First-principles data

We ran r2SCAN on Ag₃SiH₂I₃ (P2₁/m, no. 11) and found that its formation energy per atom is -0.14 eV per atom. When MnCu₃P₂ (R3̄m, no. 166) is calculated with r2SCAN, the G is 28 GPa and the E is 72 GPa. When LuB₂C₂ (Pbam, no. 55) is calculated with r2SCAN, the bulk modulus K is 196 GPa. We ran HSE06 on LiAc₂AgO₄ (P1̄, no. 2) and found that its calculated energy gap is 3.38 eV. We ran r2SCAN on RbSiTe₂ (I4̄2m, no. 121) and found that its mass density is 3.16 g/cc and its E_coh is 3.09 eV per atom. Measurements on Ag2S (P21/c) find a band gap of 1.1 eV (approximate value). When Ag2S (Pn-3m) is calculated with HSE06, the calculated energy gap is 2.73 eV. We ran r2SCAN on GaZr4C2S4 (P2/m) and found that its calculated energy gap is 0.00 eV. We ran r²SCAN+rVV10 on Re4Te5S3 (R3m) and found that its formation energy per atom is -0.35 eV per atom. We ran the study of doping limits (r²SCAN+rVV10, against HSE06's band edges) on GaAlTe2 (P-6m2) and found that its p-type doping limit above the VBM is -0.83 eV and its n-type doping limit below the conduction band minimum is -0.31 eV. When Na₃(CO₃)F(0001) surface (R3̄c, no. 167) is calculated with r²SCAN+rVV10 (remark: about 1.5 eV less on a face of like energy), the semilocal IP is 5.66 eV and the electron affinity χ from a semilocal functional is 0.43 eV. When CsTa6Si6N15 (P-62m) is calculated with r2SCAN, the mean surface energy of the equilibrium morphology is 0.74 J/m2, the area fraction of the dominant facet family in the Wulff shape is 76 %, the degree of flatness of the equilibrium particle shape is 5.89, the elongation of the equilibrium crystal shape is 1, the sphericity of the equilibrium crystal shape is 0.57 and the 5 nm particle formation energy is -1.138 eV per atom. We ran r2SCAN on the (20-23) surface of ScZr7Al6 (P-6m2) and found that its surface formation energy is 1.95 J/m2. When alpha-PbO2-type GeO2 (Pbcn) is calculated with the study of doping limits (r²SCAN, against HSE06's band edges), the p-type doping limit above the VBM is 0.89 eV and the n-type doping limit below the conduction band minimum is -1.25 eV. We ran r2SCAN on V₁₃O₁₆ (I4̄3m, no. 217) (face: (5 1 0)) and found that its mean surface energy of the equilibrium morphology is 1.24 J/m2, its degree of flatness of the equilibrium particle shape is 1, its elongation of the equilibrium crystal shape is 1 and its 5 nm particle formation energy is -2.362 eV per atom. When SrScGe (I4/mmm, no. 139) is calculated with r2SCAN, the net magnetic moment μ is 0.00 μB per atom. When FeReO₅ (Cc, no. 9) is calculated with r²SCAN+U+rVV10, the mass density is 5.13 g/cc. When Ba₂La₂Bi₃ (R3̄m, no. 166) is calculated with r²SCAN+rVV10, the bulk modulus K is 21 GPa. We ran r2SCAN on AlRuO₄(100) surface (I4₁md, no. 109) and found that its surface formation energy is 1.12 J/m2. When Sr₂MgN₂ (P2₁/m, no. 11) is calculated with r²SCAN+rVV10, the net magnetic moment μ is 0.00 μB per atom. We ran r²SCAN+U on CuVO3 (R3c) and found that its largest atom-resolved magnetic moment is 0.63 Bohr magnetons, its magnetisation μ_0M is 0.00 T and its modulus of the electron spin polarization P(E_F) is 100 %. When indium antimonate(100) surface (I4₁md, no. 109) is calculated with learned potential, on a structure that it relaxed and DFT didn't, the H adsorption energy from a machine-learned potential (geometry optimized with that potential, not DFT) is -1.45 eV. When ScSbO4 (P2/c) is calculated with HSE06, the calculated energy gap is 4.04 eV. When Ta₂W₂C₃ (Pmc2₁, no. 26) is calculated with r2SCAN, the net magnetic moment μ is 0.00 μB per atom. We ran r2SCAN on NiPt₂Ag₂ (I4/mmm, no. 139) and found that its bulk modulus K is 169 GPa. We ran r2SCAN on MgNi₅Ge₃ (P6₃/mcm, no. 193) and found that its formation energy per atom is -0.17 eV per atom. When Ta₅W₁₇SiSb (I4mm, no. 107) is calculated with r2SCAN, the mean atomic volume is 16.8 Å³ per atom. We ran HSE06 on Na₂GaRhSe₄ (P2/m, no. 10) and found that its net magnetic moment μ is 0.00 μB per atom. When the (102) surface of La3CBi (Pnma) is calculated with r2SCAN, the vacuum work function is 3.07 eV. When HfIrSi (Pnma, no. 62) (elements: metals) is calculated with r2SCAN, the formation energy E_f of the most favorable swap defect between two different elements is 2.45 eV. We ran r²SCAN+rVV10 on Sc₂O₂Se (P6₃/mmc, no. 194) and found that its G is 74 GPa and its E is 189 GPa. We ran r2SCAN on Ca₂AsN (I4/mmm, no. 139) and found that its mean atomic volume is 21.6 Å³ per atom. When BeBCN₃ (C222₁, no. 20) is calculated with r2SCAN, the net magnetic moment μ is 0.00 μB per atom.